First-principles data

## In2Ga2As3Sb (space group R3m), neutral In vacancy (site 1 of 2), 32-atom cell
LDA results
remark: doubtful
density of states within about 0.4 eV of the Fermi level: 0.279 states/eV per atom

## Pb4Se3S (space group Pm-3m)
MACE-MPA-0 (machine-learned potential) results
shear modulus (Hill average): 22.32 GPa
Young's modulus (Hill average): 57.49 GPa
energy of mixing from PbS and PbSe in the Fm-3m structure: 4.735 meV/atom
Poisson's ratio (Hill average): 0.288
longitudinal speed of sound in a polycrystal: 3.118 km/s
transverse speed of sound in a polycrystal: 1.701 km/s

## InGa2PAs2 (100) surface (space group I-4m2), film 6.1 angstroms in thickness
GGA-PBEsol results
electron affinity: 4.86 eV

## VO2 (vanadium oxide), (100) film, approximately 11 Å thick, with Se on the outermost O sites
GGA-PBEsol results
work function: 5.12 eV

## HfZrTiN3 (space group Imm2), neutral Zr vacancy, 30-atom cell
GGA-PBE results
density of states within about 0.4 eV of the Fermi level: 0.308 states/eV per atom

## Fe2HfO4 (iron hafnium oxide) (space group Fd-3m)
GGA-PBEsol results
volume: 11.5 Å³/atom

## GaAl2As3 (gallium aluminum arsenide), (010) film, thickness ≈ 12 Å, indexed as {110} in the underlying cubic cell, Sb substituted for the outermost As
HSE06@PBE results
electron affinity: 3.76 eV

## PbGe (lead germanide) (space group F-43m), Bi(Pb), with 12.5% bismuth
r²SCAN results
density of states within about 0.4 eV of the Fermi level: 0.187 states/eV per atom

## CuPt-ordered In2SbAs (space group R3m), (11-20) surface, 4.4 Å film
GGA-PBEsol results
surface energy: 0.39 J/m2

## B2 CoFe (space group Pm-3m)
WC results
largest spin moment on one atom: 2.765 μB
experimental value: ordered moment 2.9 μB (for Fe, ordered alloy, neutron diffraction and magnetometer)

## intermetallic FeCoNi (space group I4mm)
GGA-PBE results
lowest optical phonon at the zone centre (negative if imaginary): 147.6 cm⁻¹

## intermetallic Ni2Cu5 (11-20) surface (space group R-3m), film 5.1 angstroms in thickness
PET-OMat-S (machine-learned potential) results
surface energy: 1.95 J/m2

## ordered AlP0.5Sb0.5 (11-20) surface (space group P3m1), film 8.2 angstroms in thickness
GGA-PBEsol results
calculated band gap: 1.21 eV

## rock-salt ZrN (space group Fm-3m), (110) surface, 19.3 Å film
r²SCAN results
work function: 2.78 eV
experimental value: ZrN (Fm-3m): work function 3.9 eV

## Mg3CoSi2O8 (space group Pmc21)
GGA-PBEsol results
density: 3.631 g/cm³
mean distance to the nearest neighbour: 1.762 Å
lattice constant a: 5.987 Å
lattice constant b: 4.761 Å
lattice constant c: 10.14 Å
mean distance from Co to its 6 nearest neighbours: 2.126 Å

## rhombohedral BiFeO3 (space group R3c), Mn(Fe), on 1 of 6 sublattice sites
r²SCAN+rVV10 results
remark: doubtful: it includes the strain energy of another functional's geometry
substitution energy: -0.89 eV

## intermetallic PdIn (space group P4/mmm), biaxially strained by +1% in the (001) plane
GGA-PBE results
density of states within about 0.4 eV of the Fermi level: 0.368 states/eV per atom

## Ga2Al2SbAs3 (space group R3m), (11-20) surface, 4.1 Å film
r²SCAN results
remark: doubtful: it includes the strain energy of another functional's geometry
surface energy: 0.55 J/m2

## CaF2 (calcium fluoride), (010) film, approximately 7 Å thick, with Cl on the outermost F sites
GGA-PBEsol results
ionization energy: 8.03 eV

## GeSiC (010) surface (space group C2/m), film 5.1 angstroms in thickness
r²SCAN results
remark: doubtful: it includes the strain energy of another functional's geometry
surface energy: 1.33 J/m2

## rutile MgF2 (space group P42/mnm), Sb(Mg), -2.4% biaxial strain in the (001) plane, 1/8 doping
GGA-PBEsol results
lattice constant a: 4.514 Å
lattice constant c: 3.280 Å
mean distance from the doped site to its 6 nearest neighbours: 2.281 Å
change in volume per atom: 5.584 %

## Cd2GeSiO6 (space group R3), neutral Cd-on-Ge antisite, 40-atom cell
GGA-PBEsol results
net spin moment of the cell: 2 μB
largest spin moment on one atom: 0.214 μB

## GaTe (gallium telluride), sheet
GGA-PBE results
remark: doubtful
electron affinity: 3.88 eV

## NiAs-type CrTe (11-20) surface, film 6.2 angstroms in thickness
GGA-PBEsol results
net moment: 2.00 μB/atom